Nb7 Sb1 (I4/mmm) by DFT (r2SCAN) → average volume per atom 18.4 Å³ per atom
SnMoO4F2 (P-1) by hybrid DFT (HSE06) → theoretical energy band gap 3.45 eV
B2 La2 Pt5 (P4/mmm) by DFT (LDA) → crystallographic density D_x 14.04 g cm⁻³, ΔE vs. competing phases 267 meV atom⁻¹, D(E_F) 0.40 per eV per atom
Sn3VMo3SbO16 (Cmm2) by DFT (r2SCAN) → E_f -1.96 eV per atom